Computed values

Si_2O≡Si dangling bond near the Si(001)/HfSiO$_{4}$ interface (0.6 Å into the Si from interface 2, the lower (001) face of Si against HfSiO4, total charge 0, reaction: Si• + H2S → Si-SH + H) was studied in HISS + transition-state theory with a kT/h prefactor (remark: one path at one site in one model; the bonds that change differ from those named; the released atom ends up bonded, not free; not checked against measurements), where its common logarithm of the zero-point-corrected back-reaction rate in s⁻¹ at 125 °C equals 0.9 and its common logarithm of the zero-point-corrected back-reaction rate in s⁻¹ at 400 °C equals 6.1.